## orthorhombic B8Fe3Os (space group Amm2, no. 38), cell parameters taken from OsRu3B8
rev-vdW-DF2 results
electronic density of states near the Fermi level (within about 0.4 eV): 0.377 states/eV per atom

## corundum O3V2 (space group R-3c, no. 167), at 15 GPa
DFT-PBEsol results
net spin moment: 0.42 Bohr magnetons per atom

## tetragonal Hf2O8SiSn (space group I-4m2, no. 119)
SevenNet-l3i5 (machine-learned potential) results
ΔEf: -2.75 eV/atom

## tetragonal MoN2Ti (space group P4/mmm, no. 123)
MACE-MPA-0 (machine-learned potential) results
c44: 38.73 GPa
Voigt-Reuss-Hill Poisson ratio ν_VRH: 0.370
longitudinal sound speed in the polycrystalline material: 7.282 km/s
transverse acoustic velocity vT in polycrystalline form: 3.307 km/s
Debye temperature from elastic wave velocities: 518.9 K

## HfTiGe2 (space group Cmmm)
DFT-PBE results
maximum first-shell bond length around hafnium: 3.137 angstrom

## orthorhombic HfO8VZr2 (space group Amm2, no. 38)
DFT-PBEsol results
remark: doubtful
spin polarisation in the vicinity of the Fermi level: 99.63 %

## rock-salt CaTe
DFT-PBEsol results
mass per unit volume: 4.456 g cm⁻³
mean nearest-neighbour distance: 3.150 angstrom
length of lattice vector a: 6.299 angstrom
mean Te-site bond distance (CN = 6): 3.150 angstrom
measured: density 4.33 g/cm³ (B1), a = 6.356 Å (NaCl type, 298 K)

## fcc Ru
DFT-PBE results
electronic density of states near the Fermi level (within about 0.2 eV): 1.114 states/eV per atom
ΔE vs. HCP: 118.5 meV/atom

## monoclinic Co3Ni3Pt2 (space group Pm, no. 6), +4.5% uniaxial deformation along [010]
DFT-PBEsol results
volume per atom: 12.1 Å³/atom

## trigonal Cd2HgS3 (space group P3m1, no. 156), (0001) in-plane biaxial strain of +1%
Stillinger-Weber (force field) results
wavenumber of the lowest-lying optical phonon at the Brillouin zone centre (negative if imaginary): 60.31 cm⁻¹

## rhombohedral CNNaO (space group R3m, no. 160), +0.8% uniaxial deformation along [0001]
PET-OMat-S (machine-learned potential) results
E_strain: 0.230 meV/atom
applied uniaxial stress (σ > 0 for tension): 0.603 GPa

## hexagonal As2Cl2FeNb (space group P-6m2, no. 187), (0001) in-plane biaxial strain of +1%
r2SCAN+rVV10 results
net spin moment: 0.35 Bohr magnetons per atom

## tetragonal AlCuNiTi (space group P4mm, no. 99)
LAK results
net spin moment: 0.30 Bohr magnetons per atom

## 10H-ZnS (space group P63mc), at 4.5 GPa
PBEsol0 results
calculated Eg (direct): 4.071 eV
measured: ZnS (sphalerite, F-43m) at ambient pressure: band gap 3.7 eV (0 K)

## monoclinic Al6Cu2Mn3Ni (space group P2/m, no. 10)
DFT-PBEsol results
electronic density of states near the Fermi level (within about 0.4 eV): 0.470 states/eV per atom
spin polarisation in the vicinity of the Fermi level: -15.32 %
highest spin magnetic moment among all atomic sites: 2.131 μ_B

## tetragonal Cl6Cs2LaNa (space group P4/mmm, no. 123), ordered P4/mmm structure with 33% unlike-atom pairs
PET-OMAD-S+D3(BJ) (machine-learned potential) results
volume per atom: 32.2 Å³/atom

## Zr2CN (space group C2/m)
SevenNet-0 (machine-learned potential) results
volume per atom: 12.7 Å³/atom

## rhombohedral HfMnO3 (space group R-3, no. 148)
PBE+U results
net spin moment: 0.00 Bohr magnetons per atom

## orthorhombic Hf2MoRu3Si3 (space group Amm2, no. 38)
PET-OMAD-S (machine-learned potential) results
ΔEf: -0.79 eV/atom

## SnSi4C5 (space group P3m1), +1.5% biaxial strain in the (0001) plane
MACE-MPA-0 (machine-learned potential) results
E_strain: 7.049 meV/atom
average of the two in-plane principal stresses (tension taken as positive): 6.252 GPa

## L12 Ni3Pd (space group Pm-3m, no. 221)
EAM (force field) results
bulk modulus K: 157 GPa

## rhombohedral FeMgO3 (space group R-3, no. 148)
LAK results
spin polarisation in the vicinity of the Fermi level: -100 %
highest spin magnetic moment among all atomic sites: 1.789 μ_B

## orthorhombic Si4Ta3Zr (space group Pmm2, no. 25)
optB88-vdW results
remark: doubtful: it includes the strain energy of another functional's geometry
ΔEf: -0.23 eV/atom

## tetragonal CuGeMnPd (space group I41/amd, no. 141)
DFT-PBE results
ΔEf: -0.13 eV/atom